compound	symmetry	case	method	remark	result
cadmium(II) telluride	No. 216	Shockley partial of 90° character, Burgers vector 1/6⟨112⟩, line along ⟨110⟩, glide plane (111), core structure: glide set, unreconstructed, dipole array with cores 22 Å apart	dielectric-dependent r2SCAN hybrid on r2SCAN geometries	the same calculation in r2SCAN missed its lab check; the cell has little or no gap, so it may not be converged; the structures' cores lie at unlike spacings	relative core energy ΔE_core (vs the r2SCAN ground-state core, mean of Cd and Te cores) 0.005 eV/Å
amorphous In-Zn oxide (In:Zn = 1:1)	-	O atom (bonded to 3 In and 1 Zn; 2.73 Å from the defect) at an O vacancy (charge +2; the missing O was bonded to 3 In and 1 Zn; nearest metals Zn at 2.1 Å, In at 2.4 Å, In at 2.6 Å, In at 2.7 Å and Zn at 2.8 Å)	LAK on r2SCAN geometries	such values missed their lab check; a learned potential made the glass	nuclear quadrupole coupling constant C_Q of ¹⁷O 2.71 MHz
polar dissociation of an isolated GaH(NH₂) molecule to GaH⁺ and NH₂⁻ by electron impact	-	-	PBE0-D3(BJ)//ωB97X-D3(BJ)	not checked against measurements	0 K thermochemical threshold energy 10.01 eV
La-doped wurtzite Al₀.₆₇Sc₀.₃₃N with La on 8.33% of cation sites	-	(0001) film at 0% biaxial strain, one quasi-random Al28Sc16La4N48 cell, uniform polarization reversal through the layered hexagonal structure	DFT-LDA	the same calculation in r2SCAN+rVV10 missed its lab check; real films switch at far lower fields	forward-switching intrinsic E_c, from the steepest gradient of the energy–polarization path 24.1 MV/cm; ideal coercive field from the steepest point of the switching energy profile, backward 24.7 MV/cm
a-SiO₂ with a surface OH coverage of 4.1 per nm²	-	reaction O-H* + Hf(MeCp)2Me2 → O-Hf(MeCp)2Me* + CH4 (Hf(MeCp)2Me2 = dimethylbis(methylcyclopentadienyl)hafnium) at a full inhibitor layer of (dimethylamino)trimethylsilane (bound by SiMe3(NMe2) + H* → SiC3H9* + C2H7N; 2.8 per nm²), 1.45 nm² cell	rev-vdW-DF2//r2SCAN+rVV10	not checked against measurements; from a constrained structure, not a true saddle; one patch of a glass that a learned potential made; the slab has a lower form	transition-state level, with the zero of energy at the separated reactants 1.89 eV; activation barrier from the adsorbed state 2.49 eV; TS energy on the inhibited surface relative to that on the uninhibited surface, each at its best site 2.35 eV
bare m-HfO₂(1̄11) surface	-	F atom (in C5HF6O2; bonded to C; F-C 1.33 Å; one of 2 alike) of reacted hexafluoroacetylacetone (enol) (split into C5HF6O2 (on Hf) and H (on O)), coverage 0.76 per nm²	HSE06 ΔSCF on r2SCAN+rVV10 geometries	not checked against measurements; other products may be lower	chemical shift ΔE_b of the F 1s photoelectron line against C-bonded F (1.34 Å from its heavy-atom neighbour) in hexafluoroacetylacetone vapour -0.45 eV
reaction Mo(CH2CHCHCH2)3(g) + 3/2 (CH3)3CNH2(g) → Mo(s) + 3/2 CH3C(CH2)CH3(g) + 3 CH3CHCH2(g) + 3/2 CH3CN(g)	-	-	ωB97M(2) with measured sublimation enthalpies	the same calculation in ωB97M-V missed its lab check	ΔH_rxn(298 K) 0.04 eV
aluminium arsenide	No. 216	coherent (111) twin boundary, a rotation twin, under 2% compressive biaxial strain in the plane	PBEsol on r2SCAN geometries	not checked against measurements	planar fault energy 2.3 mJ/m²
*SiH₃SiH₂SiH₂ → *SiH₃SiH₂ + *SiH₂ on the Si-terminated (112) facet of tetragonal-phase WSi₂	-	-	RPBE//rev-vdW-DF2	-	forward barrier E_a,fwd, referenced to the adsorbed reactant 0.79 eV
the aqueous equilibrium [Fe(NH3)3(H2O)3]³⁺ ⇌ [Fe(NH3)3(OH)(H2O)2]²⁺ + H⁺	-	-	ωB97M-V/C-PCM//B3LYP-D4 with no outer waters and a literature proton hydration energy	the same calculation in ωB97M-V/SMD missed its lab check	ionisation constant pKa at 25 °C -10.0
bimolecular gas-phase exchange IrF₆ + Al(CH₃)₃ → Ir(CH₃)F₅ + Al(CH₃)₂F	-	-	r2SCAN-D4//ωB97X-D3(BJ)	not checked against measurements; strong spin-orbit coupling is left out	reaction enthalpy ΔH_r (298 K) -185.7 kJ mol⁻¹
gaseous Mo(NtBu)Me⁺	-	triplet, cation of: (tert-butylimido)(methyl)molybdenum	ωB97M-V//ωB97X-D3(BJ)	the singlet is spin-contaminated, so the true gap is probably about twice this	relative electronic energy of the singlet (triplet = 0) 0.37 eV